PET-MAD-S 1.6 (machine-learned potential) predicts that LaPdSn [P63/mmc] (remark: doubtful: it relaxed to a cell whose proportions differ from the given one's by over 8%) has an incompressibility of 67 GPa.
EAM (force field) predicts that Fe3 Ni2 Pt1 [Cmmm, no. 65] has an incompressibility of 160 GPa.
PET-OMAD-S (machine-learned potential) predicts that Mg2 S4 Se1 Zn3 [R3m, no. 160] has an incompressibility of 64 GPa.
DFT-PBEsol gives YTlTe2 [C2/m] an incompressibility of 36 GPa.
DFT (LDA) gives In1 Lu1 O8 P2 [I-4m2, no. 119] an incompressibility of 172 GPa.
DFT-PBEsol predicts that Ga1 Hf2 Ni1 [P4/mmm, no. 123] has an incompressibility of 139 GPa.
EAM (force field) gives Al5 Cu1 [P2/m, no. 10] an incompressibility of 93 GPa.
DFT-PBEsol predicts that HfZrMoRh [P4mm] has an incompressibility of 179 GPa.
HSE12s predicts that Ba1 Cu2 Mg2 [I4/mmm, no. 139] has an incompressibility of 33 GPa.
Experimentally, MgS (Fm-3m) has a bulk modulus of 78.9 GPa. PET-OMAD-S (machine-learned potential) gives MgS [Pmmn] an incompressibility of 40 GPa.
DFT-PBEsol predicts that In1 Ni6 W1 [P4/mmm, no. 123] has an incompressibility of 214 GPa.
optPBE-vdW gives Bi1 S1 Sb1 Se2 [P3m1, no. 156] an incompressibility of 28 GPa.
PET-OMat-S (machine-learned potential) gives C4 Mo1 Si2 W1 [P3m1, no. 156] an incompressibility of 214 GPa.
PET-OMat-S (machine-learned potential) gives H2 Rb2 Te1 [C2/c, no. 15] an incompressibility of 11 GPa.
PET-MAD-S 1.6 (machine-learned potential) gives Mg4 Ra2 S1 Se5 [C2, no. 5] an incompressibility of 48 GPa.
DFT-PBEsol predicts that InPbSb2 [R-3m] has an incompressibility of 54 GPa.